Calculated properties

DFT-PBEsol predicts that AuGa₃ (space group #223) (under 2.5 GPa pressure) (remark: doubtful) has a D(E) averaged from about 0.2 eV below to about 0.2 eV above E_F of 0.396 states/eV per atom. PET-OMat-S (machine-learned potential) predicts that MnFe2Co3 (space group P4/mmm) has a lowest Γ-point phonon frequency excluding acoustic modes (imaginary reported as negative) of 104.3 cm⁻¹. DFT (LDA) gives a sheet of SnSSe (in the TiSSe lattice) (remark: doubtful: the gap is so narrow that the bands may be crossed or inverted) a calculated energy band gap of 0.04 eV. DFT-HSE06 predicts that tetragonal PbTiO3 (space group P4mm) (+2.4% biaxial strain in the (001) plane) has a calculated smallest direct gap of 3.075 eV.